## B33 ZrPd, geometry optimized at the r²SCAN level, axis convention a < c < b
HSE06 results
remark: the lattice has imaginary phonons at 295 K in one or more functionals
areal ballistic conductance for transport normal to the (111) plane: 0.434 ×10¹⁵ S/m²

## CaPdIn4 (Cmcm), r2SCAN structure, axes a < c < b
LAK results
areal ballistic conductance for transport normal to the (111) plane: 0.507 ×10¹⁵ S/m²

## Y<sub>2</sub>B<sub>3</sub>C<sub>2</sub> (Cmmm, no. 65), geometry optimized at the r²SCAN level, axis convention a < c < b
PBEsol results
areal ballistic conductance for transport normal to the (001) plane: 0.475 ×10¹⁵ S/m²
areal ballistic conductance for transport normal to the (100) plane: 0.532 ×10¹⁵ S/m²
areal ballistic conductance for transport normal to the (010) plane: 0.671 ×10¹⁵ S/m²
areal ballistic conductance for transport normal to the (110) plane: 0.541 ×10¹⁵ S/m²
areal ballistic conductance for transport normal to the (101) plane: 0.518 ×10¹⁵ S/m²
areal ballistic conductance for transport normal to the (011) plane: 0.496 ×10¹⁵ S/m²

## SrNi<sub>2</sub>P<sub>4</sub> (Fddd, no. 70), relaxed using the r2SCAN functional, a the shortest axis and c the longest
r2SCAN + SOC results
areal ballistic conductance for transport normal to the (001) plane: 0.254 ×10¹⁵ S/m²
areal ballistic conductance for transport normal to the (100) plane: 0.279 ×10¹⁵ S/m²
areal ballistic conductance for transport normal to the (010) plane: 0.370 ×10¹⁵ S/m²
areal ballistic conductance for transport normal to the (110) plane: 0.304 ×10¹⁵ S/m²
areal ballistic conductance for transport normal to the (101) plane: 0.279 ×10¹⁵ S/m²
areal ballistic conductance for transport normal to the (011) plane: 0.352 ×10¹⁵ S/m²

## La<sub>6</sub>Pd<sub>13</sub>Zn<sub>4</sub> (Im-3m, no. 229), relaxed using the r2SCAN functional
HSE06 results
areal ballistic conductance for transport normal to the (001) plane: 0.267 ×10¹⁵ S/m²
areal ballistic conductance for transport normal to the (110) plane: 0.273 ×10¹⁵ S/m²
areal ballistic conductance for transport normal to the (111) plane: 0.276 ×10¹⁵ S/m²

## LaAuSb (P6<sub>3</sub>/mmc, no. 194), relaxed using the r2SCAN functional
r2SCAN + SOC results
remark: without dispersion, so weakly bound layers or chains may lie too far apart; its Fermi surface is small, so slight doping could change this greatly
areal ballistic conductance for transport normal to the (0001) plane: 0.0126 ×10¹⁵ S/m²
areal ballistic conductance for transport normal to the (10-10) plane: 0.0201 ×10¹⁵ S/m²
areal ballistic conductance for transport normal to the (11-20) plane: 0.0200 ×10¹⁵ S/m²
areal ballistic conductance for transport normal to the (10-11) plane: 0.0199 ×10¹⁵ S/m²

## T′-La<sub>2</sub>PdO<sub>4</sub> (I4/mmm, no. 139), relaxed using the r2SCAN functional
r2SCAN + SOC results
remark: it has a gap, or nearly one, in some functional, so may be no metal
areal ballistic conductance for transport normal to the (001) plane: 0.00490 ×10¹⁵ S/m²
areal ballistic conductance for transport normal to the (100) plane: 0.194 ×10¹⁵ S/m²
areal ballistic conductance for transport normal to the (110) plane: 0.191 ×10¹⁵ S/m²
areal ballistic conductance for transport normal to the (101) plane: 0.185 ×10¹⁵ S/m²
areal ballistic conductance for transport normal to the (111) plane: 0.186 ×10¹⁵ S/m²

## Lu<sub>2</sub>Cu<sub>2</sub>In (P4/mbm, no. 127), relaxed using the r2SCAN functional
r2SCAN + SOC results
areal ballistic conductance for transport normal to the (001) plane: 0.735 ×10¹⁵ S/m²
areal ballistic conductance for transport normal to the (100) plane: 0.448 ×10¹⁵ S/m²
areal ballistic conductance for transport normal to the (110) plane: 0.425 ×10¹⁵ S/m²
areal ballistic conductance for transport normal to the (101) plane: 0.734 ×10¹⁵ S/m²
areal ballistic conductance for transport normal to the (111) plane: 0.713 ×10¹⁵ S/m²